DFT results

| compound | symmetry | system | theory | remark | result |
|---|---|---|---|---|---|
| Pt₅ZnP | P4/mmm | structure optimized with r2SCAN | PBEsol + Boltzmann transport with a constant mean free path | the same calculation in r2SCAN missed its lab check | ordinary weak-field Hall coefficient at 295 K (negative if electron-like) (field along a) 5.36 ×10⁻¹⁰ m³/C; ordinary weak-field Hall coefficient at 295 K (negative if electron-like) (field along c) 2.03 ×10⁻¹⁰ m³/C; ordinary weak-field Hall coefficient at 295 K (negative if electron-like) (averaged over directions) 4.25 ×10⁻¹⁰ m³/C |
| CeMg2Si2-type BaPd₂As₂ | - | structure optimized with r2SCAN | PBEsol + Boltzmann transport with a constant mean free path | the same calculation in r2SCAN missed its lab check | ordinary weak-field Hall coefficient at 295 K (negative if electron-like) (field along a) 2.33 ×10⁻¹⁰ m³/C; ordinary weak-field Hall coefficient at 295 K (negative if electron-like) (field along c) -0.545 ×10⁻¹⁰ m³/C; ordinary weak-field Hall coefficient at 295 K (negative if electron-like) (averaged over directions) 1.38 ×10⁻¹⁰ m³/C |
| HfPtGa | P-62c | r2SCAN structure | PBEsol + Boltzmann transport with a constant relaxation time | the same calculation in r2SCAN missed its lab check on Hall coefficients for a constant mean free path; a component's sign depends on the scattering that is assumed; so anisotropic that a polycrystal's value can lie far from the mean | ordinary weak-field Hall coefficient at 295 K (negative if electron-like) (field along a) -5.31 ×10⁻¹⁰ m³/C; ordinary weak-field Hall coefficient at 295 K (negative if electron-like) (field along c) 12.5 ×10⁻¹⁰ m³/C; ordinary weak-field Hall coefficient at 295 K (negative if electron-like) (averaged over directions) 0.616 ×10⁻¹⁰ m³/C |
| Ti₂CS | P6₃/mmc | structure optimized with r2SCAN | LAK + Boltzmann transport with a constant mean free path | the same calculation in r2SCAN missed its lab check | ordinary weak-field Hall coefficient at 295 K (negative if electron-like) (field along a) -20.9 ×10⁻¹⁰ m³/C; ordinary weak-field Hall coefficient at 295 K (negative if electron-like) (field along c) -7.48 ×10⁻¹⁰ m³/C; ordinary weak-field Hall coefficient at 295 K (negative if electron-like) (averaged over directions) -16.4 ×10⁻¹⁰ m³/C |
| K2Hg7 | P-3m1 | r2SCAN structure | PBEsol + Boltzmann transport with a constant relaxation time | the same calculation in r2SCAN missed its lab check on Hall coefficients for a constant mean free path | ordinary weak-field Hall coefficient at 295 K (negative if electron-like) (field along a) -1.25 ×10⁻¹⁰ m³/C; ordinary weak-field Hall coefficient at 295 K (negative if electron-like) (field along c) 4.11 ×10⁻¹⁰ m³/C; ordinary weak-field Hall coefficient at 295 K (negative if electron-like) (averaged over directions) 0.540 ×10⁻¹⁰ m³/C |
| anti-CdI2-type Ti₂O | - | structure optimized with r2SCAN | LAK + Boltzmann transport with a constant relaxation time | the same calculation in r2SCAN missed its lab check on Hall coefficients for a constant mean free path; a component's sign depends on the scattering that is assumed | ordinary weak-field Hall coefficient at 295 K (negative if electron-like) (field along a) -4.05 ×10⁻¹⁰ m³/C; ordinary weak-field Hall coefficient at 295 K (negative if electron-like) (field along c) -1.74 ×10⁻¹⁰ m³/C; ordinary weak-field Hall coefficient at 295 K (negative if electron-like) (averaged over directions) -3.28 ×10⁻¹⁰ m³/C |
| Zr₅Pb₃Sn | P6₃/mcm | structure optimized with r2SCAN | HSE06 + Boltzmann transport with a constant relaxation time | the same calculation in r2SCAN missed its lab check on Hall coefficients for a constant mean free path; so anisotropic that a polycrystal's value can lie far from the mean | ordinary weak-field Hall coefficient at 295 K (negative if electron-like) (field along a) -2.22 ×10⁻¹⁰ m³/C; ordinary weak-field Hall coefficient at 295 K (negative if electron-like) (field along c) 5.21 ×10⁻¹⁰ m³/C; ordinary weak-field Hall coefficient at 295 K (negative if electron-like) (averaged over directions) 0.255 ×10⁻¹⁰ m³/C |
| base-centered orthorhombic (BCO) TiNi | - | cell edges ordered a < c < b | RPBE + Boltzmann transport with electron-phonon scattering | the same calculation in r2SCAN missed its lab check on Hall coefficients for a constant mean free path | ordinary weak-field Hall coefficient at 295 K (negative if electron-like) (field along a) -8.32 ×10⁻¹⁰ m³/C; ordinary weak-field Hall coefficient at 295 K (negative if electron-like) (field along b) 0.112 ×10⁻¹⁰ m³/C; ordinary weak-field Hall coefficient at 295 K (negative if electron-like) (field along c) -4.89 ×10⁻¹⁰ m³/C; ordinary weak-field Hall coefficient at 295 K (negative if electron-like) (averaged over directions) -4.37 ×10⁻¹⁰ m³/C; phonon-limited Hall mobility at 295 K (from the means over directions) 12 cm²/(V s) |
| jacutingaite (HgPt₂Se₃) | - | structure optimized with r2SCAN | LAK + Boltzmann transport with a constant relaxation time | the same calculation in r2SCAN missed its lab check on Hall coefficients for a constant mean free path | ordinary weak-field Hall coefficient at 295 K (negative if electron-like) (field along a) -116 ×10⁻¹⁰ m³/C; ordinary weak-field Hall coefficient at 295 K (negative if electron-like) (field along c) -120 ×10⁻¹⁰ m³/C; ordinary weak-field Hall coefficient at 295 K (negative if electron-like) (averaged over directions) -117 ×10⁻¹⁰ m³/C |
| B2 YRh | Pm-3m | r2SCAN structure | PBEsol + Boltzmann transport with a constant mean free path | the same calculation in r2SCAN missed its lab check; the mean Hall coefficient's sign depends on the scattering that is assumed | ordinary weak-field Hall coefficient at 295 K (negative if electron-like) -0.036 ×10⁻¹⁰ m³/C |
| Mg₂Ir₅BeB₂ | P4/mbm | structure optimized with r2SCAN | LAK + Boltzmann transport with a constant mean free path | the same calculation in r2SCAN missed its lab check; may not be converged; so anisotropic that a polycrystal's value can lie far from the mean | ordinary weak-field Hall coefficient at 295 K (negative if electron-like) (field along a) 2.84 ×10⁻¹⁰ m³/C; ordinary weak-field Hall coefficient at 295 K (negative if electron-like) (field along c) -0.282 ×10⁻¹⁰ m³/C; ordinary weak-field Hall coefficient at 295 K (negative if electron-like) (averaged over directions) 1.80 ×10⁻¹⁰ m³/C |
| L12 MgAg₃ | - | - | PBEsol + Boltzmann transport with electron-phonon scattering | the same calculation in r2SCAN missed its lab check on Hall coefficients for a constant mean free path | ordinary weak-field Hall coefficient at 295 K (negative if electron-like) -0.406 ×10⁻¹⁰ m³/C; phonon-limited Hall mobility at 295 K 14 cm²/(V s) |
| TaSe₃ | P2₁/m | structure optimized with r2SCAN, axes chosen so that c > a > b | PBEsol + Boltzmann transport with a constant relaxation time | the same calculation in r2SCAN missed its lab check on Hall coefficients for a constant mean free path; without dispersion, so weakly bound layers or chains may lie too far apart; the mean Hall coefficient's sign depends on the scattering that is assumed; so anisotropic that a polycrystal's value can lie far from the mean | ordinary weak-field Hall coefficient at 295 K (negative if electron-like) (averaged over directions) 24.6 ×10⁻¹⁰ m³/C |
| ZrNiH3 | Cmcm | r2SCAN structure, axes a < c < b | LAK + Boltzmann transport with a constant relaxation time | the same calculation in r2SCAN missed its lab check on Hall coefficients for a constant mean free path; a component's sign depends on the scattering that is assumed | ordinary weak-field Hall coefficient at 295 K (negative if electron-like) (field along a) 0.088 ×10⁻¹⁰ m³/C; ordinary weak-field Hall coefficient at 295 K (negative if electron-like) (field along b) -0.160 ×10⁻¹⁰ m³/C; ordinary weak-field Hall coefficient at 295 K (negative if electron-like) (field along c) 1.93 ×10⁻¹⁰ m³/C; ordinary weak-field Hall coefficient at 295 K (negative if electron-like) (averaged over directions) 0.620 ×10⁻¹⁰ m³/C |
| Lu₅In₃ | P6₃/mcm | structure optimized with r2SCAN | LAK + Boltzmann transport with a constant relaxation time | the same calculation in r2SCAN missed its lab check on Hall coefficients for a constant mean free path; a lower, magnetic state may exist; a component's sign depends on the scattering that is assumed | ordinary weak-field Hall coefficient at 295 K (negative if electron-like) (field along a) -1.12 ×10⁻¹⁰ m³/C; ordinary weak-field Hall coefficient at 295 K (negative if electron-like) (field along c) 3.98 ×10⁻¹⁰ m³/C; ordinary weak-field Hall coefficient at 295 K (negative if electron-like) (averaged over directions) 0.583 ×10⁻¹⁰ m³/C |
| La₃Os | Pnma | relaxed using the r2SCAN functional, c the shortest axis and b the longest | r²SCAN + Boltzmann transport with a constant relaxation time | this method missed its lab check on Hall coefficients for a constant mean free path | ordinary weak-field Hall coefficient at 295 K (negative if electron-like) (field along a) -1.91 ×10⁻¹⁰ m³/C; ordinary weak-field Hall coefficient at 295 K (negative if electron-like) (field along b) -2.41 ×10⁻¹⁰ m³/C; ordinary weak-field Hall coefficient at 295 K (negative if electron-like) (field along c) -22.6 ×10⁻¹⁰ m³/C; ordinary weak-field Hall coefficient at 295 K (negative if electron-like) (averaged over directions) -8.98 ×10⁻¹⁰ m³/C |